Computed values

* wurtzite GaN with B on 8.33% of the cation sites, (0001) film at +1% biaxial strain, one quasi-random Ga44B4N48 cell, single domain: LDA (remark: the same calculation in r2SCAN+rVV10 missed its lab check) effective piezoelectric coefficient d33,f of a clamped film along the film normal 2.04 pm/V
* GaF3(01-12) with an extra GaF3 formula unit, reaction Ga* + F* + SiCl4(g) → GaCl* + SiFCl3(g) at the added Ga atom (originally bonded to 6 F), periodic surface cell, 2.01 nm² in area: r2SCAN+rVV10 (remark: not checked against measurements) reaction energy of the ligand's uptake -0.85 eV